With r²SCAN on r²SCAN+rVV10 geometries, we obtain for a free-standing HfO2 slab (parent phase: tetragonal P42/nmc, orientation: (101), cation layers: 5) (indices referred to a 3.6 × 3.6 × 5.2 Å cell, in-plane lattice parameters optimized, as-cut areas used, clean surfaces) (remark: not checked against measurements; the film left that phase as it relaxed, and what it became depends on the search) a slab energy in excess of the bulk crystal divided by the total area of both surfaces of 0.850 J/m², an energy with respect to the bulk monoclinic (P21/c) phase of 384.6 meV per cation and a magnitude of the vacuum-level offset between the two faces of 0.01 eV.
With PBEsol on r²SCAN+rVV10 geometries, we obtain for a free-standing ZrO2 slab (parent phase: non-polar orthorhombic Pbcn, orientation: (100), cation layers: 6) (Miller indices referred to a 5.0 × 5.6 × 5.2 Å cell, under -1.5% biaxial strain, clean surfaces) (remark: not checked against measurements; the Pbcn crystal isn't quite a minimum; the film left that phase as it relaxed, and what it became depends on the search) a slab excess energy over the equally strained bulk, divided by the combined area of both faces of 1.171 J/m², an excess energy over the strain-free bulk monoclinic polymorph (P21/c) of 505.2 meV per cation and a magnitude of the vacuum-level offset between the two faces of 0.01 eV.
Calculations on a free-standing Hf0.5Zr0.5O2 slab (parent phase: non-polar orthorhombic Pbcn, orientation: (101), cation layers: 3) (Miller indices referred to a 4.9 × 5.7 × 5.2 Å cell, alternating Hf and Zr planes, clean surface) with LDA on r²SCAN+rVV10 geometries (remark: not checked against measurements; the film left that phase as it relaxed, and what it became depends on the search) yield a slab energy in excess of the bulk crystal divided by the total area of both surfaces of 1.417 J/m², an energy with respect to the bulk monoclinic (P21/c) phase of 1400.6 meV per cation and a magnitude of the vacuum-level offset between the two faces of 0.06 eV.